Simulation summary

Within r2SCAN+rVV10, a single Cu adatom on the Ru_0.75Pt_0.25 top layer of Ru(0001) (remark: the added element's arrangement is assumed) is found to have a distance to the closest Ru atom at the energetically most favorable site of 2.50 angstrom, a height above the topmost atom of the clean surface at the most stable adsorption site of 1.79 angstrom, a Bader partial charge at the energetically preferred site of 0.11 e and a size of the adatom's Hirshfeld spin moment at its lowest-energy binding site of 0.00 μB.